According to rVV10, 1T-VSe2 (space group P-3m1, #164) (remark: without LO-TO splitting) has a highest zone-center phonon frequency of 308 cm-1.